DFT results

ferroelectric orthorhombic HfO<sub>2</sub>, La<sub>Hf</sub>–C<sub>O</sub> complex, charge 0, spin 1/2, on the O site with 4 Hf at a mean 2.18 Å, about C1 symmetry, nucleus: Hf with 6 O at 2.05 to 2.17 Å and 1 C at 2.57 Å, 2.57 Å from the atom with the most spin | HSE06 (remark: the electron may be partly the host's own) | spin-up minus spin-down electron count in the atom's Voronoi cell 0.067 electrons | atomic s spin population ρ<sub>s</sub> (PAW sphere) 0.002 electrons | local p-channel spin population (PAW-sphere projection) 0.004 electrons | atomic d spin population ρ<sub>d</sub> (PAW sphere) 0.044 electrons